Calculated properties

At the PBE level, orthorhombic In₂ZrN₃ [Immm] shows a crystallographic density D_x of 7.425 g/cm3, a nearest-neighbor distance averaged over all atoms of 2.315 angstrom, a unit cell dimension a of 3.362 angstrom, a b of 4.700 angstrom, a unit cell dimension c of 10.27 angstrom and a mean nearest-neighbour (NN) distance of zirconium for a coordination number of 6 of 2.300 angstrom. At the PBEsol level, Pd3IrPt2Ge3 [Pm] shows a crystallographic density D_x of 13.73 g/cm3, a nearest-neighbor distance averaged over all atoms of 2.479 angstrom, a unit cell dimension a of 6.357 angstrom, a b of 3.682 angstrom, a unit cell dimension c of 6.364 angstrom and a conventional-cell β of 114.7 °. At the r2SCAN level, monoclinic GaAlIn₄P₃As₃ [Cm] shows a crystallographic density D_x of 4.808 g/cm3, a nearest-neighbor distance averaged over all atoms of 2.481 angstrom, a unit cell dimension a of 21.52 angstrom, a b of 4.141 angstrom, a unit cell dimension c of 7.182 angstrom and a conventional-cell β of 109.5 °. At the PBEsol level, SrZrO3 [P4/mbm] shows a crystallographic density D_x of 5.464 g/cm3, a nearest-neighbor distance averaged over all atoms of 2.190 angstrom, a unit cell dimension a of 5.748 angstrom, a unit cell dimension c of 4.173 angstrom and a mean nearest-neighbour (NN) distance of zirconium for a coordination number of 6 of 2.086 angstrom. Measurements on SrZrO3 (Pnma) find a density of 5.48 g/cm³. According to PBEsol, monoclinic Ga₂AlLi₃O₆ [C2/m] has a crystallographic density D_x of 4.848 g/cm3, a nearest-neighbor distance averaged over all atoms of 1.884 angstrom, a unit cell dimension a of 8.618 angstrom, a b of 4.131 angstrom, a unit cell dimension c of 5.608 angstrom and a conventional-cell β of 103.6 °. According to PBE, triclinic AlGaIn₂Se₃S₃ [P1] has a crystallographic density D_x of 4.919 g/cm3, a nearest-neighbor distance averaged over all atoms of 2.485 angstrom, a unit cell dimension a of 6.539 angstrom, a b of 6.562 angstrom, a unit cell dimension c of 6.992 angstrom and a mean nearest-neighbour (NN) distance of selenium for a coordination number of 4 of 2.682 angstrom. At the PBE level, cubic InSb₇ [Im-3m] shows a crystallographic density D_x of 7.355 g/cm3, a nearest-neighbor distance averaged over all atoms of 3.285 angstrom, a unit cell dimension a of 7.587 angstrom, a mean nearest-neighbour (NN) distance of indium for a coordination number of 10 of 3.387 angstrom and a mean nearest-neighbour (NN) distance of antimony for a coordination number of 10 of 3.387 angstrom. At the PBE level, cubic Ga₃Al₅Au₄ [P-43m] shows a crystallographic density D_x of 8.331 g/cm3, a nearest-neighbor distance averaged over all atoms of 2.625 angstrom, a unit cell dimension a of 6.088 angstrom, a mean nearest-neighbour (NN) distance of gallium for a coordination number of 4 of 2.647 angstrom and a mean nearest-neighbour (NN) distance of aluminum for a coordination number of 4 of 2.630 angstrom. At the PBEsol level, hexagonal Sn₃Ge₃P₂N₆ [P-6] shows a crystallographic density D_x of 4.904 g/cm3, a nearest-neighbor distance averaged over all atoms of 1.973 angstrom, a unit cell dimension a of 9.283 angstrom, a unit cell dimension c of 3.267 angstrom, a mean nearest-neighbour (NN) distance of nitrogen for a coordination number of 3 of 1.958 angstrom and a mean nearest-neighbour (NN) distance of phosphorus for a coordination number of 3 of 2.397 angstrom. At the PBEsol level, monoclinic LiNa₃S₆ [Cm] shows a crystallographic density D_x of 2.222 g/cm3, a nearest-neighbor distance averaged over all atoms of 2.380 angstrom, a unit cell dimension a of 8.435 angstrom, a b of 6.789 angstrom, a unit cell dimension c of 7.011 angstrom and a conventional-cell β of 92.86 °. At the PBEsol level, tetragonal TiZrHf₂O₈ [P-42m] shows a crystallographic density D_x of 8.151 g/cm3, a nearest-neighbor distance averaged over all atoms of 1.989 angstrom, a unit cell dimension a of 5.024 angstrom, a unit cell dimension c of 5.037 angstrom, a mean nearest-neighbour (NN) distance of zirconium for a coordination number of 4 of 2.099 angstrom and a mean nearest-neighbour (NN) distance of titanium for a coordination number of 4 of 1.860 angstrom. At the PBE level, monoclinic Al₂In₂HgCdO₈ [Pm] shows a crystallographic density D_x of 6.701 g/cm3, a nearest-neighbor distance averaged over all atoms of 2.018 angstrom, a unit cell dimension a of 5.808 angstrom, a b of 3.355 angstrom, a unit cell dimension c of 9.418 angstrom and a conventional-cell β of 101.9 °. At the PBE level, cubic Pb₄TeSe₃ [Pm-3m] shows a crystallographic density D_x of 7.867 g/cm3, a nearest-neighbor distance averaged over all atoms of 3.158 angstrom, a unit cell dimension a of 6.315 angstrom, a mean nearest-neighbour (NN) distance of tellurium for a coordination number of 6 of 3.158 angstrom and a mean nearest-neighbour (NN) distance of selenium for a coordination number of 6 of 3.158 angstrom. According to r2SCAN, HfTiTa4Nb2C8 [P-1] has a crystallographic density D_x of 11.41 g/cm3, a nearest-neighbor distance averaged over all atoms of 2.220 angstrom, a unit cell dimension a of 5.485 angstrom, a b of 6.328 angstrom, a unit cell dimension c of 6.329 angstrom and a mean nearest-neighbour (NN) distance of titanium for a coordination number of 6 of 2.229 angstrom. According to PBE+D3(BJ), monoclinic Zr₂HfSSe₅ [Cm] has a crystallographic density D_x of 6.072 g/cm3, a nearest-neighbor distance averaged over all atoms of 2.630 angstrom, a unit cell dimension a of 13.64 angstrom, a b of 3.716 angstrom, a unit cell dimension c of 8.801 angstrom and a conventional-cell β of 105.0 °. According to PBE, orthorhombic Au₃Ag₂Sr [Cmmm] has a crystallographic density D_x of 11.25 g/cm3, a nearest-neighbor distance averaged over all atoms of 2.922 angstrom, a unit cell dimension a of 5.666 angstrom, a b of 9.968 angstrom, a unit cell dimension c of 4.675 angstrom and a mean nearest-neighbour (NN) distance of silver for a coordination number of 6 of 2.846 angstrom.